DFT results

| Compound | Space group | System | Method | Remark | Formation energy [eV] |
|---|---|---|---|---|---|
| Ta2Pd9Au | No. 123 | neutral Pd monovacancy (site 1 of 4), 24-site supercell, all Δμ = 0 relative to the elemental phases | DFT-r2SCAN | doubtful | 1.4 |
| In8P7As | No. 47 | neutral In monovacancy (site 3 of 4), 32-site supercell, all Δμ = 0 relative to the elemental phases | r2SCAN+SOC | doubtful: it includes the strain energy of another functional's geometry | 2.3 |
| Ga6P3As2Sb | No. 6 | neutral Ga monovacancy (site 3 of 6), 24-site supercell, all Δμ = 0 relative to the elemental phases | DFT-r2SCAN | - | 3.2 |
| Pb3SnSe3Te | No. 38 | neutral Te-on-Se antisite (next to 5 Pb and 1 Sn), 32-site supercell, all Δμ = 0 relative to the elemental phases | MS0 | doubtful: it includes the strain energy of another functional's geometry | 0.2 |
| Ca2Au3InAl4 | No. 115 | neutral In-on-Au antisite (5-fold site), 30-site supercell, all Δμ = 0 relative to the elemental phases | optB88-vdW | doubtful: it includes the strain energy of another functional's geometry | 1.7 |
| Ba2MgAu4Ge3 | No. 115 | neutral Mg-on-Au antisite (site 3 of 3), 30-site supercell, all Δμ = 0 relative to the elemental phases | DFT-PBEsol | - | 1.3 |
| CaP4 | No. 14 | neutral P monovacancy (4-fold site), 30-atom cell, Ca-rich growth conditions | DFT-HSE06 | - | 1.0 |
| H2ZnSO5 | C2/c | neutral S vacancy, 36-atom cell, from the pure elements | PET-OMat-S+D3(BJ) (machine-learned potential) | - | 13.8 |
| ScFe12 | No. 71 | neutral Fe monovacancy (site 2 of 3), 26-atom cell, Fe-rich growth conditions | PET-OMat-S (machine-learned potential) | - | 1.9 |
| Y8As4PSe3 | No. 166 | neutral P-on-As antisite (site 1 of 2), 32-site supercell, all Δμ = 0 relative to the elemental phases | optPBE-vdW | doubtful: it includes the strain energy of another functional's geometry | -0.2 |
| V6SiC3 | P21/m | neutral V-on-Si antisite, 40-atom cell, from the pure elements | OFR2 | doubtful: it includes the strain energy of another functional's geometry | 2.3 |
| MgAgP | No. 216 | neutral Mg monovacancy, 24-site supercell, all Δμ = 0 relative to the elemental phases | LAK | doubtful: it includes the strain energy of another functional's geometry | 1.8 |